Q: What does HSE06 hybrid DFT give for P substituting for Sb (site 1 of 6) in In4GaAlSb6 (Pmm2) (1 in 12) (remark: doubtful)?
A: The substitution energy E_sub is 0.17 eV.

Task: estimate the PET-OMAD-S (machine-learned potential) result for neutral antisite Au on the Pt sublattice (AuPt) (site 2 of 2) in Pt4AuZn10 (C2/m) (45-atom cell, chemical potentials of the pure elements).
Answer: energy of formation 0.57 eV

Task: estimate the DFT (PBEsol) result for Ni7PdCu4Sn4 (Pmmm).
Answer: near-Fermi-level density of states (DOS, window half-width ≈ 0.4 eV) 0.555 states/eV per atom, arithmetic mean of the Voigt and Reuss shear moduli 56.00 GPa, Young's modulus (Voigt–Reuss–Hill average) 151.4 GPa, highest Γ-point phonon frequency of the simulation cell 239.9 1/cm, excess enthalpy over a mechanical mixture of Pmmm Pd2CuSn and Pmmm Ni2CuSn 11.92 meV per atom and Poisson's ratio (Hill) 0.351

Task: estimate the HISS+SOC result for the (100) surface of YPdAs (Pnma) (10.4 Å film).
Answer: calculated minimum direct band gap 0.147 eV

Task: estimate the r2SCAN meta-GGA result for an Ir dopant on a Ti site (IrTi) in ilmenite MgTiO3 (on 1 of 8 sublattice sites).
Answer: net magnetic moment of the simulation cell (spin only) 0.999 μ_B and highest spin moment of any atom 0.673 μ_B

Q: What does r2SCAN meta-GGA give for a (100) film of TiAu (about 14 Å thick, with Ag for the outermost Au) (remark: doubtful)?
A: The work function φ is 4.24 eV.

Task: estimate the WC result for a neutral Sc-on-Zn antisite in ScRhNiZn (F-43m) (32-atom cell).
Answer: near-Fermi-level density of states (DOS, window half-width ≈ 0.4 eV) 0.502 states/eV per atom

Q: What does DFT-LDA give for neutral antisite Te on the Se sublattice (TeSe) in MgHg3Se2Te2 (Cmm2) (32-atom cell, chemical potentials of the pure elements)?
A: The energy of formation is 0.36 eV.

Q: What does r2SCAN+SOC give for a Mg dopant on a Ti site (Mg_Ti) in TiV3 (Fm-3m) (on 1 of 8 sublattice sites)?
A: The substitution energy E_sub is 1.10 eV.

Q: What does optPBE-vdW give for a neutral vacancy on the Ru sublattice (VRu) (next to 7 Al, 1 P and 6 Ru) in Ru6Al5P (Immm) (simulation box of 24 atoms)?
A: The near-Fermi-level density of states (DOS, window half-width ≈ 0.4 eV) is 0.523 states/eV per atom.

Task: estimate the SevenNet-l3i5 (machine-learned potential) result for a Ga dopant on an In site (GaIn) (site 3 of 3) in Sc3In5 (Cmmm) (on 1 of 20 sublattice sites).
Answer: substitution energy E_sub -0.14 eV

Task: estimate the HSE12s result for a neutral In-on-Al antisite (site 2 of 3) in Sr2Zn3InAl4 (P-4m2) (30-atom cell).
Answer: near-Fermi-level density of states (DOS, window half-width ≈ 0.4 eV) 0.284 states/eV per atom

Q: What does DFT-LDA give for the (1 0 0) surface plane of Bi2Se2Te (Immm) (10.6 Å thin film) (remark: doubtful: it includes the strain energy of another functional's geometry)?
A: The surface energy per unit area is 0.52 J/m^2.

Task: estimate the r2SCAN meta-GGA result for a Fe dopant on a Mn site (FeMn) (6-fold site) in Cr3Mn3Te8 (R-3m) (on 1 of 6 sublattice sites).
Answer: substitution energy E_sub 1.34 eV

Task: estimate the r2SCAN meta-GGA result for neutral interstitial O (O_i) in InGa2AlO6 (R-3) (simulation box of 40 atoms).
Answer: largest atomic shift in the host crystal 1.470 Å

Q: What does DFT (PBEsol) give for Cr4InAlC2 (P-6m2)?
A: The stiffness matrix element C33 is 347.4 GPa, the stiffness matrix element C44 is 121.7 GPa, the Poisson's ratio (Hill) is 0.232, the longitudinal acoustic velocity (polycrystalline average) is 7.251 km s⁻¹, the transverse wave speed c_T in a polycrystalline solid is 4.284 km s⁻¹ and the Debye temperature derived from elastic moduli is 626.6 K.

Q: What does optB86b-vdW give for an In dopant on a Mg site (InMg) (4-fold site) in Mg3BN3 (P4/mmm) (on 1 of 24 sublattice sites) (remark: doubtful: it includes the strain energy of another functional's geometry)?
A: The substitution energy E_sub is 2.61 eV.

Task: estimate the r2SCAN meta-GGA result for an Ir dopant on a Co site (IrCo) (site 3 of 5) in RuCo (P3m1) (Ir doping level: 20%).
Answer: a-axis length 2.660 Å, c-axis length 20.67 Å, mean dopant–neighbour distance over the 12 closest atoms 2.645 Å and relative change in mean atomic volume 2.691 %

Q: What does HSE06 hybrid DFT give for a (001)-oriented slab of Fe4Zn3 (film thickness ~10 Å, {100}-oriented with respect to the parent cubic axes) (remark: doubtful)?
A: The work function φ is 4.09 eV.

Q: What does DFT (PBEsol) give for Mg2Ag3PdZn2 (Fmmm)?
A: The near-Fermi-level density of states (DOS, window half-width ≈ 0.4 eV) is 0.299 states/eV per atom and the highest Γ-point phonon frequency of the simulation cell is 282.1 1/cm.

Task: estimate the HSE12 result for an Os dopant on a Ru site (OsRu) in BaRu4Sb12 (Im-3) (on 1 of 8 sublattice sites).
Answer: near-Fermi-level density of states (DOS, window half-width ≈ 0.4 eV) 0.451 states/eV per atom

Task: estimate the DFT (PBEsol) result for a Sn dopant on a Ga site (SnGa) (site 2 of 3) in Sr2Ga3Al (P-6m2) (on 1 of 12 sublattice sites) (remark: doubtful).
Answer: substitution energy E_sub -0.31 eV

Task: estimate the r2SCAN+SOC result for a W dopant on a Ti site (WTi) (5-fold site) in Ti4N3 (Cmmm) (on 1 of 16 sublattice sites).
Answer: near-Fermi-level density of states (DOS, window half-width ≈ 0.4 eV) 0.483 states/eV per atom

Q: What does r2SCAN+rVV10 give for a nanosheet of HMnCl3 (P-1) (1-layer) (remark: not the ground state)?
A: The net magnetic moment μ is 1.00 μB per atom.